Simulation summary

LiBr (F-43m) was studied in TPSS (remark: doubtful: it includes the strain energy of another functional's geometry), where its ΔE relative to the B1 phase equals 0.35 meV atom⁻¹.